Computed values

Formula & Symmetry & Case & Method & Remark & Result \\
\hline
an extra Cu atom in amorphous SiBCN with 8% H & - & Fermi level at mid-gap & r2SCAN & not checked against measurements; the glass is a bond-switching model; no lower charge was tried; the guest binds to a flaw of the glass in some cells & thermodynamically stable charge state -1 e \\
cubic GaAs (gallium monoarsenide) & F$\bar{4}$3m & vacant Ga site at the Ga-core 30° Shockley partial dislocation, Burgers vector 1/6⟨112⟩, line along ⟨110⟩, glide plane (111), core structure: glide set, with its core atoms paired along the line, one defect per 16.0 Å of line & HSE06 on r²SCAN geometries & not checked against measurements & thermodynamically stable defect charge state at the core, midgap Fermi level -1 e; most stable charge state in the bulk with the Fermi level at mid-gap -2 e; bulk defect level (+3/+1) above E$_{v}$ 0.19 eV; bulk defect level (+1/-2) above E$_{v}$ 0.51 eV; bulk defect level (-2/-3) above E$_{v}$ 0.71 eV \\
single Sb atom inserted into an amorphous SiN:H network with 20 at.% H & - & Fermi level at mid-gap & PBEsol on r²SCAN geometries & not checked against measurements; the glass is a bond-switching model; no lower charge was tried; the guest binds to a flaw of the glass in some cells & thermodynamically stable charge state -1 e \\
an extra Na atom in hydrogenated amorphous silicon, with 10% H & - & Fermi level at mid-gap & r2SCAN & not checked against measurements; a learned potential made the glass & thermodynamically stable charge state 1 e \\
additional indium atom in the amorphous InGaZnO$_{4}$ matrix & - & Fermi level at mid-gap & HSE06 on r²SCAN geometries & not checked against measurements; a learned potential made the glass & thermodynamically stable charge state 3 e \\
additional antimony atom in the amorphous SiO$_{2}$ matrix & - & Fermi level at mid-gap & DD-PBE0 on r²SCAN geometries & not checked against measurements; a learned potential made the glass & thermodynamically stable charge state 1 e \\
Si & Fd-3m & Sb on Si's site at the 30° Shockley partial, Burgers vector 1/6⟨112⟩, line along ⟨110⟩, glide plane (111), core structure: glide set, with its core atoms paired along the line, one defect per 15.4 Å of line & HSE06 on r²SCAN geometries & not checked against measurements & thermodynamically stable defect charge state at the core, midgap Fermi level 1 e; most stable charge state in the bulk with the Fermi level at mid-gap 1 e \\
Sc dissolved interstitially in a-SiCN:H with 39% H & - & Fermi level at mid-gap & r²SCAN+rVV10 on r²SCAN geometries & not checked against measurements; the glass is a bond-switching model & thermodynamically stable charge state 1 e \\
SiC & P63mc & B on C's site at the threading edge (a-type) dislocation, 4H polytype, Burgers vector 1/3⟨11-20⟩, line along [0001], glide plane (1-100), lowest core structure found, one defect per 10.1 Å of line & HSE06 on r²SCAN geometries & not checked against measurements & thermodynamically stable defect charge state at the core, midgap Fermi level 0.00 e; most stable charge state in the bulk with the Fermi level at mid-gap -1 e; charge transition level ε(+1/0) at the dislocation core, relative to the bulk VBM 1.35 eV; bulk defect level (0/-1) above E$_{v}$ 0.58 eV \\
cubic Ge (germanium) & Fd$\bar{3}$m & interstitial hydrogen atom at a 90° Shockley partial dislocation, Burgers vector 1/6⟨112⟩, line along ⟨110⟩, glide plane (111), core structure: glide set, with the double-period reconstruction, one defect per 16.1 Å of line & HSE06 on r²SCAN geometries & not checked against measurements; an electronic state is unsure & thermodynamically stable defect charge state at the core, midgap Fermi level -1 e; most stable charge state in the bulk with the Fermi level at mid-gap 1 e; charge transition level ε(+1/-1) at the dislocation core, relative to the bulk VBM 0.31 eV; bulk defect level (+1/-1) above E$_{v}$ 0.47 eV \\
an extra Cu atom in amorphous SrTiO3 & - & Fermi level at mid-gap & PBEsol on r²SCAN geometries & not checked against measurements; a learned potential made the glass & thermodynamically stable charge state 1 e \\
additional tin atom in the amorphous InGaZnO$_{4}$ matrix & - & Fermi level at mid-gap & r²SCAN+rVV10 on r²SCAN geometries & not checked against measurements; a learned potential made the glass & thermodynamically stable charge state 4 e \\
additional antimony atom in the amorphous Si$_{2}$N$_{2}$O matrix & - & Fermi level at mid-gap & HSE06 on r²SCAN geometries & not checked against measurements; a learned potential made the glass; the guest binds to a flaw of the glass in some cells & thermodynamically stable charge state 1 e \\
hexagonal AlN (aluminium nitride) & P6$_{3}$mc & In substituting for Al at a c-type threading screw dislocation (TSD), Burgers vector [0001], line along [0001], lowest core structure found, one defect per 10.0 Å of line & HSE06 on r²SCAN geometries & not checked against measurements & thermodynamically stable defect charge state at the core, midgap Fermi level 0.00 e; most stable charge state in the bulk with the Fermi level at mid-gap 0.00 e; charge transition level ε(0/-2) at the dislocation core, relative to the bulk VBM 3.61 eV \\
interstitial Cu in borosilicate glass at 4 B : 15 Si & - & Fermi level at mid-gap & HSE06 on r²SCAN geometries & not checked against measurements; the glass is a bond-switching model & thermodynamically stable charge state 1 e \\
additional copper atom in the amorphous InGaZnO$_{4}$ matrix & - & Fermi level at mid-gap & DD-PBE0 on r²SCAN geometries & not checked against measurements; a learned potential made the glass & thermodynamically stable charge state 2 e \\